DD-r2SCANH with spin-orbit coupling gives Cu2GaAlTe4 (space group I-4) a minimum direct energy gap less the fundamental gap with the dielectric-dependent hybrid DD-r²SCANH of 0.12 eV.

DD-r2SCANH predicts that Be2SiO4 (space group R-3) has a minimum direct energy gap less the fundamental gap with the dielectric-dependent hybrid DD-r²SCANH of 0.06 eV.

DD-r2SCANH with spin-orbit coupling predicts that LiInO2 (space group I41/amd) has a minimum direct energy gap less the fundamental gap with the dielectric-dependent hybrid DD-r²SCANH of 0.72 eV.

DD-r2SCANH with spin-orbit coupling gives magnesium hexafluorostannate (space group R-3) a minimum direct energy gap less the fundamental gap with the dielectric-dependent hybrid DD-r²SCANH of 0.00 eV.

DD-r2SCANH gives 3C-silicon carbide a minimum direct energy gap less the fundamental gap with the dielectric-dependent hybrid DD-r²SCANH of 3.51 eV.

DD-r2SCANH gives tetragonal lithium metaborate a minimum direct energy gap less the fundamental gap with the dielectric-dependent hybrid DD-r²SCANH of 0.05 eV.

DD-r2SCANH with spin-orbit coupling gives Tl2Ga2Se3S (space group C2/c) a minimum direct energy gap less the fundamental gap with the dielectric-dependent hybrid DD-r²SCANH of 0.08 eV.

DD-r2SCANH with spin-orbit coupling predicts that Ba2CaO2I2 (space group I4/mmm) has a minimum direct energy gap less the fundamental gap with the dielectric-dependent hybrid DD-r²SCANH of 0.15 eV.

DD-r2SCANH with spin-orbit coupling gives tungsten trioxide (space group P6mm) a minimum direct energy gap less the fundamental gap with the dielectric-dependent hybrid DD-r²SCANH of 0.46 eV.

DD-r2SCANH with spin-orbit coupling predicts that BiZn3O3F5 (space group P2_1/m) has a minimum direct energy gap less the fundamental gap with the dielectric-dependent hybrid DD-r²SCANH of 0.03 eV.

DD-r2SCANH gives CoSi3P3 (space group Cm) a minimum direct energy gap less the fundamental gap with the dielectric-dependent hybrid DD-r²SCANH of 0.43 eV.

DD-r2SCANH predicts that AlSF (space group P-6m2) has a minimum direct energy gap less the fundamental gap with the dielectric-dependent hybrid DD-r²SCANH of 0.00 eV.

DD-r2SCANH with spin-orbit coupling predicts that LiAsTeO6 (space group P-31c) has a minimum direct energy gap less the fundamental gap with the dielectric-dependent hybrid DD-r²SCANH of 0.22 eV.

DD-r2SCANH with spin-orbit coupling predicts that orthorhombic barium orthosilicate has a minimum direct energy gap less the fundamental gap with the dielectric-dependent hybrid DD-r²SCANH of 0.00 eV.

DD-r2SCANH with spin-orbit coupling gives Mg6Ga2As2Se5 (space group R-3m) a minimum direct energy gap less the fundamental gap with the dielectric-dependent hybrid DD-r²SCANH of 1.54 eV.

DD-r2SCANH with spin-orbit coupling predicts that Zn4In2O7 (space group P6_3/mmc) has a minimum direct energy gap less the fundamental gap with the dielectric-dependent hybrid DD-r²SCANH of 0.00 eV.